freestanding HfO₂ membrane with (100) faces and 6 cation layers, derived from the monoclinic P21/c polymorph, H₂O coverage of 1 per 27 Å² on each side
functional: HSE06 on r2SCAN+rVV10 geometries
remark: not checked against measurements; sensitive to the arrangement of H; the k-mesh can miss a band edge
ionisation energy I (mean of top and bottom faces): 7.75 eV
electron affinity averaged over both surfaces: 1.94 eV
calculated bandgap (counting any surface states): 5.80 eV